First-principles data

Na2PdS2 (space group Cmc21) | r2SCAN meta-GGA | calculated density: 3.61 g/cc | signed distance to the hull of all other phases (positive above): -25 meV/atom | cohesive energy of the solid: 3.43 eV atom⁻¹
Ba2In13BiTe2 (space group Cmcm), wavelength: 633, thickness: 10 | r²SCAN+rVV10, from the optical spectrum | free-carrier plasma frequency ωp: 4.80 eV